{"formula": "oxide argyrodite Li6O(PO4)Br", "xc": "r²SCAN", "magnetic moment [Bohr magnetons per atom]": 0.00}
{"formula": "Mn5Ge", "sg": "#65", "case": "no spin", "xc": "r²SCAN", "formation energy [eV per atom]": 0.47}
{"formula": "Na2H4Te2O7", "sg": "#2", "xc": "r²SCAN", "incompressibility [GPa]": 22}
{"formula": "BaMn2O3", "sg": "Immm", "xc": "r²SCAN", "formation energy [eV per atom]": -2.21}
{"formula": "Ca2(Se2O5)(SeO3)", "sg": "#2", "xc": "r²SCAN", "magnetic moment [Bohr magnetons per atom]": 0.00}
{"formula": "CdIn4Sb4Se", "sg": "#160", "xc": "r²SCAN+rVV10", "calculated direct gap E_g^dir [eV]": 0.05}
{"formula": "Al2SbP", "sg": "#122", "case": "(102) facet", "xc": "r²SCAN+rVV10", "surface formation energy [J/m^2]": 0.91}
{"formula": "Cd2Sb2O7", "sg": "Fd-3m", "xc": "G0W0@r²SCAN", "minimum direct band gap E_g (G0W0 on r2SCAN) [eV]": 2.91, "offset of the smallest direct gap above the band gap in G0W0 starting from r2SCAN [eV]": 0.15}
{"formula": "TiCoSi", "sg": "#62", "xc": "r²SCAN", "modulus of rigidity [GPa]": 106, "E [GPa]": 267}
{"formula": "HfV3O9", "sg": "#40", "xc": "HSE", "formation energy [eV per atom]": -2.71}
{"formula": "CaTh3N4", "sg": "Pm-3m", "xc": "r²SCAN", "magnetic moment [Bohr magnetons per atom]": 0.00}
{"formula": "Ti4NiBi2", "sg": "#140", "xc": "r²SCAN", "calculated band gap [eV]": 0.00}